{"compound": "dissociation of adsorbed cyclo[CH(O)CH2CH2CHCHCH] into cyclo[CH(O)CH2CHCHCHCH]* and H* on Ru(10-15)", "method": "r²SCAN+rVV10//rev-vdW-DF2", "remark": "not checked against measurements", "reaction energy (each species adsorbed separately) [eV]": -0.59}
{"compound": "reaction Mo((CH3)3CN)* + O* → Mo(CH3C(CH2)(CH3)N)* + OH* on Mo(111)", "method": "RPBE//rev-vdW-DF2", "remark": "this method puts whole depositions too far uphill", "reaction energy (each species adsorbed separately) [eV]": 0.45}